Simulation summary

[BEEF-vdW] CaZnP (space group C2/m), (110) surface, 7.4 Å film (remark: doubtful: it includes the strain energy of another functional's geometry): γ_surf = 1.0 J m⁻²